Computed values

Crystal; Space group; System; Functional; Result
trigonal elemental selenium; -; neutral vacancy (VSe), 27-atom supercell, elemental reference states; DFT-PBE; formation enthalpy 1.14 eV
lithium iodate; P3, trigonal; Sn replacing I (SnI), site fraction 1/6; DFT-r2SCAN; "cell parameter a 5.330 Å; unit-cell edge length c 4.841 Å; average nearest-neighbor distance at the 3-coordinate dopant site 2.031 Å; per-atom volume change ΔV/V0 -9.523 %"